{"formula": "monoclinic hafnium oxide", "sg": "P21/c, no. 14", "case": "In–Li complex (In_{Hf}–Li_{i}), charge +1, spin 1/2, about C1 symmetry, nucleus: Hf with 7 O at 2.05 to 2.24 Å, 3.56 Å from the atom with the most spin", "xc": "DFT-HSE06", "remark": "the isotropic part lacks core polarization", "isotropic ¹⁷⁷Hf hyperfine coupling a [MHz]": -11.9, "axial ¹⁷⁷Hf hyperfine coupling b (A∥ = a + 2b) [MHz]": -0.46}